First-principles data

At the optB88-vdW//r2SCAN+rVV10 level, the reaction O-H* + Ru(tmm)(CO)3 → O-Ru(CO)3(tmm·H)* (Ru(tmm)(CO)3 = tricarbonyl(trimethylenemethane)ruthenium) at a full inhibitor layer of pyridine (bound by pyridine → C5H4N* + H*; 2.0 per nm²), less one molecule per cell, on amorphous MoO3 with 4.1 OH/nm² (model of the native oxide on Mo) (1.46 nm² supercell) (remark: not checked against measurements; a structure isn't fully relaxed; from a constrained structure, not a true saddle; one patch of a glass that a learned potential made) shows a transition-state energy relative to the separated reactants of -0.15 eV, an E_TS − E_IS, with the adsorbed state as initial state (IS) of 0.77 eV and a change in transition-state energy on inhibition, inhibited minus uninhibited, most favourable site on each surface of -0.15 eV. According to transition-state theory on r2SCAN+rVV10, the reaction Ru(EtCp)2 → C14H17Ru* + H* (by C-H scission; Ru(EtCp)2 = bis(ethylcyclopentadienyl)ruthenium) at a full inhibitor layer of 1,3-diisopropylimidazol-2-ylidene (bound by IiPr → C9H15N2* + ½ H2; 1.9 per nm²) on bare Ru(0001) surface (cell footprint 1.57 nm², gas pressure set to 10 Pa) (remark: not checked against measurements; with estimated vibrations) has an Arrhenius activation energy of the reaction from the adsorbed state at 250 °C of 0.91 eV, a log10 of the prefactor of the reaction from the adsorbed state in s⁻¹ at 250 °C of 12.8, a log10 of the rate constant from the adsorbed state in s⁻¹ at 250 °C of 4.1, a log10 of the reverse rate constant in s⁻¹ at 250 °C of 8.6 and a decadic logarithm of the reaction probability per incident molecule at 250 °C of -8.8. At the rev-vdW-DF2//r2SCAN+rVV10 level, the reaction O-H* + MoO2Cl2 → O-MoO2Cl* + HCl at a full inhibitor layer of (dimethylamino)dimethyl(octyl)silane (bound by SiMe2(nOct)(NMe2) + H* → SiC10H23* + C2H7N; 2.8 per nm²) on amorphous SiO2 with 4.1 OH per 100 Å² of surface (1.45 nm² supercell) (remark: not checked against measurements; one patch of a glass that a learned potential made; the slab has a lower form) shows a reaction energy with the products still adsorbed, referenced to the separated reactants of 1.27 eV. At the optB88-vdW//r2SCAN+rVV10 level, the reaction [C2H3O2]* + WF6 → F* + [C2H3O2]WF5* at a full inhibitor layer of acetic acid (bound by AcOH → C2H3O2* + ½ H2; 7.4 per nm²), less one molecule per cell, on bare W(110) (1.48 nm² cell) (remark: not checked against measurements) shows a reaction energy with the products still adsorbed, referenced to the separated reactants of 0.02 eV. At the r2SCAN+rVV10 level, the reaction Ru(chd)(CO)3 → Ru(chd)(CO)2* + CO* (Ru(chd)(CO)3 = tricarbonyl(1,3-cyclohexadiene)ruthenium) on non-crystalline RuO2 skin on Ru(0001) carrying 3.8 OH groups per nm² (native oxide of ruthenium, modelled) (1.57 nm² supercell) (remark: this method missed its lab check on barriers; a lower, reacted state exists; one patch of a glass that a learned potential made) shows an E_TS − E_IS, with the adsorbed state as initial state (IS) of 0.85 eV. According to optB88-vdW//r2SCAN+rVV10, the reaction O-H* + MoO2(acac)2 → O-MoO2(acac)* + Hacac (MoO2(acac)2 = bis(acetylacetonato)dioxomolybdenum) at a full inhibitor layer of bis(dimethylamino)dimethylsilane (bound by SiMe2(NMe2)2 + H* → SiC4H12N* + C2H7N; 1.8 per nm²), less one molecule per cell, on amorphous Al2O3 with 7.2 OH per nm² (1.11 nm² cell) (remark: not checked against measurements; one patch of a glass that a learned potential made; the slab has a lower form) has a reaction energy with the products still adsorbed, referenced to the separated reactants of -1.90 eV and an overall reaction energy, separated reactants to separated products of -0.94 eV. According to transition-state theory on r2SCAN+rVV10, the reaction Hf(NMe2)4 → C8H23HfN4* + H* (by C-H scission, on the surface's metal atoms; Hf(NMe2)4 = tetrakis(dimethylamido)hafnium) at a full inhibitor layer of aniline (bound by aniline → C6H6N* + ½ H2; 3.9 per nm²), less one molecule per cell, on (110)-oriented Mo with a (2×1) superstructure of O in threefold hollows (one O per two surface Mo atoms) (cell footprint 1.82 nm², gas pressure set to 10 Pa) (remark: not checked against measurements; with estimated vibrations) has an Arrhenius activation energy of the reaction from the adsorbed state at 250 °C of 0.53 eV, a log10 of the prefactor of the reaction from the adsorbed state in s⁻¹ at 250 °C of 7.8, a log10 of the rate constant from the adsorbed state in s⁻¹ at 250 °C of 2.7, a log10 of the reverse rate constant in s⁻¹ at 250 °C of 10.4 and a decadic logarithm of the reaction probability per incident molecule at 250 °C of -8.6. At the transition-state theory on optB88-vdW//r2SCAN+rVV10 level, tetrakis(dimethylamido)hafnium adsorbed on a full inhibitor layer of butanethiol (bound by BuSH → C4H9S* + H*; 3.6 per nm²) on clean (111) face of CoSi2 exposing a Si-Co-Si triple layer (1.10 nm² supercell) (remark: not checked against measurements; with estimated vibrations) shows an Arrhenius activation energy of molecular desorption at 250 °C of 1.01 eV, a log10 of the rate coefficient for molecular desorption in s⁻¹ at 150 °C of 7.0, a log10 of the rate coefficient for molecular desorption in s⁻¹ at 250 °C of 9.4 and a log10 of the rate coefficient for molecular desorption in s⁻¹ at 350 °C of 10.9. According to transition-state theory on optB88-vdW//r2SCAN+rVV10, the reaction Ru(EtCp)2 → C14H17Ru* + H* (by C-H scission; Ru(EtCp)2 = bis(ethylcyclopentadienyl)ruthenium) on bare Cu(100) surface (cell footprint 1.01 nm², gas pressure set to 10 Pa) (remark: r2SCAN+rVV10 missed its lab check on sticking probabilities; assumes that the H is carried off; crowded by its periodic images) has a log10 of the net turnover frequency in s⁻¹ at 150 °C, neglecting competing reactions of -0.6, a log10 of the net turnover frequency in s⁻¹ at 250 °C, neglecting competing reactions of -0.6, a log10 of the net turnover frequency in s⁻¹ at 350 °C, neglecting competing reactions of -0.6 and a log10 of the net turnover frequency in s⁻¹ at 450 °C, neglecting competing reactions of -0.6. At the transition-state theory on ωB97M-V//r2SCAN+rVV10 level, the reaction C3H9OSi* + H* → C3H10OSi at a full inhibitor layer of (dimethylamino)trimethylsilane (bound by SiMe3(NMe2) + H* → SiC3H9* + C2H7N; 2.3 per nm²) on hydroxylated rutile-type SnO2(110) with 4.7 μ1-OH and 4.7 μ2-OH per nm² (1.29 nm² supercell) (remark: r2SCAN+rVV10 missed its lab check on layers' densities and losses; no saddle was found; sensitive to the slab's thickness) shows a log10 of the net turnover frequency in s⁻¹ at 150 °C, neglecting competing reactions of -10.9, a log10 of the net turnover frequency in s⁻¹ at 250 °C, neglecting competing reactions of -5.2, a log10 of the net turnover frequency in s⁻¹ at 350 °C, neglecting competing reactions of -1.4 and a log10 of the net turnover frequency in s⁻¹ at 450 °C, neglecting competing reactions of 1.4. According to transition-state theory on r2SCAN+rVV10, the reaction Ge-H* + MoCl5 → Ge-MoCl4* + HCl at a full inhibitor layer of (dimethylamino)trimethylsilane (bound by SiMe3(NMe2) + H* → SiC3H9* + C2H7N; 3.3 per nm²), less one molecule per cell, on Si0.5Ge0.5(100), with OH on each dimer's Si and H on its Ge, on alternate sides of the row (1.22 nm² cell, gas at 10 Pa) (remark: not checked against measurements; an electron may have moved between the precursor and the surface; from a constrained structure, not a true saddle; one random arrangement of the alloy; with estimated vibrations) has a log10 of the net turnover frequency in s⁻¹ at 250 °C, neglecting competing reactions of -7.1, a log10 of the net turnover frequency in s⁻¹ at 400 °C, neglecting competing reactions of -5.5 and a log10 of the net turnover frequency in s⁻¹ at 550 °C, neglecting competing reactions of -4.5. At the transition-state theory on rev-vdW-DF2//r2SCAN+rVV10 level, ethanol adsorbed on clean distorted cubic-phase TaN(100) (1.54 nm² supercell) (remark: not checked against measurements; a structure isn't fully relaxed; its electronic state is in doubt; the ideal slab's distortion is peculiar to this cell) shows an Arrhenius activation energy of molecular desorption at 250 °C of 0.99 eV, a log10 of the rate coefficient for molecular desorption in s⁻¹ at 150 °C of 5.1, a log10 of the rate coefficient for molecular desorption in s⁻¹ at 250 °C of 7.4, a log10 of the rate coefficient for molecular desorption in s⁻¹ at 350 °C of 8.9 and a log10 of the rate coefficient for molecular desorption in s⁻¹ at 450 °C of 10.0.